According to GGA-PBEsol, substitutional Pt on the Al site in chalcopyrite AgAlS2 (space group I-42d) (on 1 of 10 sublattice sites) has a ΔE_sub of 4.21 eV.